We ran HISS on a Si dangling bond (backed by two Si and one O) near the interface of HfO2/SiO2 on Si(001) (0.6 Å into the Si from interface 1, the upper (001) face of Si against SiO2, Fermi level at the VBM of Si, against H2 molecules) (remark: one site in one model; not checked against measurements) and found that its E_form(q = +1) with respect to the H-passivated site is 0.83 eV, its E_form(q = 0) with respect to the H-passivated site is 1.34 eV and its E_form(q = -1) with respect to the H-passivated site is 3.02 eV. We ran hybrid DFT (HSE06) on a Si dangling bond with three Si back-bonds in the near-interface region of Si(001) covered by SiO2 (0.8 Å into Si from interface 2, EF = E_VBM(Si), H2 molecule reference) (remark: one site in one model; not checked against measurements) and found that its E_form(q = +1) with respect to the H-passivated site is 1.26 eV, its E_form(q = 0) with respect to the H-passivated site is 1.15 eV and its E_form(q = -1) with respect to the H-passivated site is 1.97 eV.